First-principles data

the reaction HCHO* → CH2* + O* on Rh(111) precovered with 2.5 Me-amd per nm² (1.57 nm² cell, Me-amd: N,N'-dimethylacetamidinate) was studied in harmonic transition-state theory on rev-vdW-DF2 (remark: this method missed its lab check on clean surfaces' barriers; any barrier to entering the layer is left out), where its log10 of the reactive sticking coefficient at 300 °C, neglecting site blocking by the layer equals -3.6.

Within PBEsol on HSE06 geometries, a pair made of a carbon substitutional and a tellurium substitutional (CSi–TeSi) in diamond cubic Si (charge +1, spin 1/2, about C3v symmetry, nucleus: Si with 4 Si at 2.35 to 2.36 Å, 5.51 Å from the atom with the most spin, mean of 3 alike) (remark: sensitive to the k-mesh) is found to have a local spin population from Voronoi analysis of 0.011 electrons.

the metathesis reaction Al(CH₃)₂Cl + SiH(CH₃)₃ → AlH(CH₃)Cl + Si(CH₃)₄ in the gas phase was studied in ωB97M-V//ωB97X-D3(BJ) (remark: not checked against measurements), where its activation enthalpy ΔH‡ at 298 K for the singlet pathway from isolated reactants equals 93.1 kJ mol⁻¹.

ZnS (space group F4̄3m) (under [100] uniaxial tensile stress) was studied in r2SCAN (remark: past the first instability in r2SCAN), where its transverse strain along [010] at 47.5% tensile strain equals -8.3 %, its transverse strain along [010] at 50% tensile strain equals -8.5 %, its transverse strain along [010] at 52.5% tensile strain equals -8.7 %, its transverse strain along [010] at 55% tensile strain equals -9.2 % and its transverse strain along [010] at 57.5% tensile strain equals -10.1 %.

Within LDA, monoclinic (P21/c) Hf0.75Zr0.25O2 with La on 12.5% of the cation sites and compensating vacancies on 3.12% of the O sites (stress-free, one quasi-random Hf21Zr7La4O62 cell) (remark: not checked against measurements) is found to have an energy difference from the polar Pca2_1 phase, E − E(Pca2_1) of -3.6 meV per formula unit.

A pair made of zinc replacing aluminum and copper in an interstitial position (Zn_{Al}–Cuᵢ) in alpha-Al₂O₃ (charge +1, spin 1/2, about C1 symmetry, nucleus: O with 4 Al at 1.91 to 2.10 Å and 1 Cu at 1.97 Å, 1.97 Å from the atom with the most spin) was studied in HSE06, where its ¹⁷O hyperfine coupling (Axx + Ayy + Azz)/3 equals -30.3 MHz, its anisotropic ¹⁷O hyperfine coupling constant b (A∥ = a + 2b) equals -13.0 MHz, its e²qQ/h for ¹⁷O equals 2.03 MHz, its EFG asymmetry (Vxx − Vyy)/Vzz equals 0.61, its local spin population from Voronoi analysis equals 0.067 electrons and its site-projected net spin of s character (PAW sphere) equals 0.004 electrons.

Within r2SCAN, an O atom (bonded to 4 In; 3.16 Å from the defect) at interstitial H (charge -1; as H on metal; nearest metals In at 1.7 Å, In at 3.1 Å, In at 3.1 Å, In at 3.2 Å and In at 3.5 Å) in amorphous In2O3 (remark: not checked against measurements; a learned potential made the glass; usually not the lowest form at this charge; includes a lasting rearrangement of the glass; without the cell's charged background, about 0.2 eV higher per unit of positive charge; with the core hole its sign may differ) is found to have an initial-state contribution to the O 1s binding energy shift from the average over O atoms in the defect-free film of -0.24 eV and a change in the atom's initial-state O 1s binding energy on introducing the defect of 0.03 eV.

Within PBEsol, 1L CuLaP₂S₆ (CuInP₂S₆ prototype) (antipolar configuration, cell rows with alternating polarization, in-plane lattice fixed to the polar form) (remark: not checked against measurements) is found to have a total-energy difference E_tot − E_tot(polar) of -223.40 meV per 10-atom cell.

Within PBEsol, the band of the Si-N stretch of NH2 bonded to Si (one mode per cell) at the reacting site before the step N-H* + SiMe3(NMe2) → N-SiMe3* + HNMe2 on (101) facet of SiO₂ (α-cristobalite) terminated by NH₂ at an areal density of 4.9 nm⁻² (slab model with a cell area of 1.6 nm²) (remark: such values missed their lab check in r2SCAN+rVV10; one of several forms of this termination) is found to have a vibrational frequency in the harmonic approximation of 863 cm-1.

Interstitial Na in wurtzite GaN (space group P63mc) (charge +1, no free-carrier scattering, 1e20 defects/cm³, averaged over directions) was studied in r2SCAN + T-matrix and Boltzmann transport (remark: this method missed its lab check on dopants that give free carriers; the defect's scattering is probably a little low), where its phononic thermal conductivity kph at 200 K equals 233 W m-1 K-1, its phononic thermal conductivity kph at 400 K equals 106 W m-1 K-1 and its phononic thermal conductivity kph at 600 K equals 71.7 W m-1 K-1.

Within ωB97M-V//r2SCAN+rVV10, the reaction Ga* + 3 F* + 3 CF3COOH(g) → Ga vacancy + Ga(CF3COO)3(g) + 3 HF(g) at a top Ga atom (originally bonded to 5 F) on GaF₃(011̄2) (5-fold-coordinated site) (in-plane supercell area: 2.01 nm2) (remark: r2SCAN+rVV10 missed its lab check on which materials etch) is found to have a net reaction energy per atom removed of 4.08 eV.

Within HISS + one-dimensional multiphonon theory with HSE06 coupling, C on Si's site next to interstitial H in zinc-blende SiGe (space group F-43m) (an ordered alloy, net spin 1 μB at charge 0 and 0 μB at charge -1, in a metastable form at charge -1) (remark: the same atoms are lower as another defect; such values missed their lab check badly, and real capture can be far faster) is found to have a direct multiphonon electron capture cross-section at room temperature, charge state 0 of 4.5e-14 cm².

A pair made of tin replacing hafnium and nitrogen in an interstitial position (Sn_{Hf}–Nᵢ) in baddeleyite-type HfO₂ (lowest-energy structure taken separately for each charge) was studied in r2SCAN (remark: not checked against measurements), where its lowest diagonal component of the elastic dipole tensor in its principal axes, for charge state -3 and a Fermi level at the valence band edge (positive if it swells the crystal) equals -1.2 eV, its middle of the three eigenvalues of the elastic dipole P, charge state q = -3, Fermi level pinned at the VBM, P > 0 for expansion equals 7.8 eV and its largest elastic dipole eigenvalue at charge -3, Fermi energy at the valence-band maximum (positive if the lattice expands) equals 22.4 eV.

An Er substitutional on Ge in ordered GeSe0.75S0.25 (space group P-1) (ordered alloy, Wyckoff position 2i with 1 S and 2 Se neighbors at an average distance of 2.53 Å) was studied in DD-RSH-CAM, where its distance between Er and its nearest neighbor S in the +1 charge state equals 2.73 Å and its erbium displacement from the lattice site in the +1 charge state equals 0.45 Å.

Within PBE0-D3(BJ)//ωB97X-D3(BJ), the gas-phase ion-pair formation e⁻ + Co(MeCp)(chd) → Co(chd)⁺ + MeCp⁻ + e⁻ (chd: 1,3-cyclohexadiene) (remark: not checked against measurements) is found to have a thermodynamic energy threshold E_thr at 0 K of 8.23 eV.

Within transition-state theory with Eckart tunneling on ωB97M-V//ωB97X-D3(BJ), the gas-phase abstraction Cu(iPr-amd) + O → Cu(CH₃CH(CH₂)NC(CH₃)NCH(CH₃)CH₃) + OH (iPr-amd: N,N'-diisopropylacetamidinate) (remark: not checked against measurements; in ωB97M-V at 300 °C it's limited by collisions, so only an upper bound; overstated, as the saddle lies below the reactants; the pair may be trapped as a complex) is found to have a decadic logarithm of the fraction of reactive collisions in the infinite-pressure limit at 100 °C of 0.0, a decadic logarithm of the fraction of reactive collisions in the infinite-pressure limit at 200 °C of 0.0, a decadic logarithm of the fraction of reactive collisions in the infinite-pressure limit at 300 °C of 0.0 and a decadic logarithm of the fraction of reactive collisions in the infinite-pressure limit at 400 °C of 0.0.

Ru (space group Fm3̄m) (uniaxial deformation normal to the (110) planes, Poisson effect suppressed) was studied in r2SCAN (remark: run without spin, though a magnetic state lies lower at the highest stress; past the first instability in r2SCAN), where its true tensile stress at 6% strain equals 29.2 GPa, its true tensile stress at 9% strain equals 38.6 GPa, its true tensile stress at 12% strain equals 45.3 GPa, its true tensile stress at 15% strain equals 49.8 GPa, its true tensile stress at 18% strain equals 52.5 GPa and its true tensile stress at 21% strain equals 53.7 GPa.

Within r2SCAN, the recoil ejection of O from the surface of bare bixbyite Y2O3(111) (momentum imparted along the outward normal to O lying 1.36 Å below the uppermost atom and held to the surface by 4 O-Y bonds, 1.94 nm² surface cell at 0 K) is found to have a mean O-Y bond length between it and the substrate before the kick of 2.34 Å, a Bader charge on the kicked O atom before the kick of -1.49 e and an average Bader charge on the bonded Y neighbours prior to recoil of 2.17 e.

Within BEEF-vdW on rescaled rev-vdW-DF2 geometries, the Ir(211) step surface with an atomic O adlayer (15.1 at./nm² of O) (remark: the same calculation in rev-vdW-DF2 missed its lab check on pure metals) is found to have an average binding energy per O with μ_O = E(H₂O, g) − E(H₂, g), negative if exothermic of 1.15 eV.

a parallel bilayer of MgI2 in AbC CaB stacking (stacking notation starts at the bottom, capitals mark anions) was studied in rev-vdW-DF2 (remark: not checked against measurements; sensitive to the choice of valence shells), where its E − E(AbC AbC) equals 69.93 meV per unit cell and its vertical separation between the closest atomic planes of neighboring layers equals 4.168 Å.

Within RPBE//rev-vdW-DF2, the reaction HCOOH* → COOH* + H* on Mo(110) precovered with 4.5 N(CH3)2 per nm² (1.12 nm² cell) (remark: the layer rearranges into a higher form than its reference, and a lower one may exist; any barrier to entering the layer is left out) is found to have a transition-state energy referenced to the vapour-phase reactant of 0.68 eV.

Within r2SCAN+rVV10, W(NtBu)2(NMe2)2 adsorbed on bare β-Ga2O3(010) (associative (non-dissociative) adsorption at 0.49 nm⁻²) (remark: not checked against measurements; the surface is metastable, as it has a lower form) is found to have an Ead (negative values indicate attraction to the surface) of -4.49 eV.

an unsupported (010) nanosheet comprising 5 cationic layers of m-ZrO₂ (P21/c) (clean slab) was studied in r2SCAN on r2SCAN+rVV10 geometries (remark: not checked against measurements), where its surface energy (mean of both faces) equals 1.40 J/m², its energy above the bulk monoclinic (P21/c) polymorph equals 469.0 meV per cation and its size of the vacuum-level shift from one face to the other equals 0.00 eV.

Within r2SCAN molecular dynamics, one impact of a neutral 25 eV Ar atom on monolayer of WSe2 (incident along the normal, aimed at a point 0.1 Å from the middle of the widest gap between the top atoms, on a line that passes 1.81 Å from Se at the top and 1.94 Å from Se at the top, slab at 0 K, depths below the host's highest atom, negative above it) (remark: one trajectory, not a mean) is found to have a net potential-energy increase ΔEp after 1.2 fs of -0.02 eV, a net potential-energy increase ΔEp after 7.1 fs of 0.11 eV, a net potential-energy increase ΔEp after 13.1 fs of 0.92 eV, a net potential-energy increase ΔEp after 19.2 fs of 3.98 eV, a net potential-energy increase ΔEp after 26.1 fs of 10.62 eV and a net potential-energy increase ΔEp after 27.7 fs of 12.12 eV.